Calculated properties

DD-RSH-CAM with spin-orbit coupling run on hexagonal ThBaN₂ [P6₃/mmc] finished: offset of the lowest direct gap above the band gap calculated with DD-RSH-CAM = 0.04 eV
r2SCAN+rVV10 run on orthorhombic PbCaO₂ [Pmmn] finished: computed energy gap = 1.01 eV
G0W0 with spin-orbit coupling run on orthorhombic SnTi₂O₅ [Pmmn] finished: computed energy gap = 3.18 eV
DFT-HSE06 run on monoclinic Zn₁₆PbSi₇O₄₀ [Cm] finished: computed energy gap = 3.13 eV